Calculated properties

## RbCr(SO4)2 (#147)
r²SCAN+U results
electron density of states mass: 28 m_e
effective density of conduction states at 300 K: 3.7e+21 per cm³
distance to the next conduction band of its spin: 0.00 eV
distance to the conduction bottom of the other spin: 0.79 eV
hole mass: 13 m_e
hole density of states mass: 14 m_e